Relaxed structures from a DFT study of a free-standing (100) film of 2 cation layers cut from body-centred tetragonal (P42/mnm) AlN; indexed on a 5.3 × 5.3 × 3.1 Å cell, bare

They can include metastable forms, forms that only their symmetry keeps from distorting, and reference structures, such as a clean host or a free molecule. Many lattices were held, and may come from another functional. Learned potentials proposed many of the starting structures, and made any amorphous part.

A film (4 Al and 4 N atoms), relaxed in r2SCAN+rVV10:
8
Lattice="3.0968 0 0 0 5.2741 0 0 0 16.3" pbc="T T F"
N 0.002 1.752 7.005
N 1.551 4.389 7.005
Al 1.551 0.887 7.119
Al 0.002 3.525 7.119
Al 0.002 1.756 9.181
Al 1.551 4.393 9.181
N 1.551 0.891 9.295
N 0.002 3.528 9.295
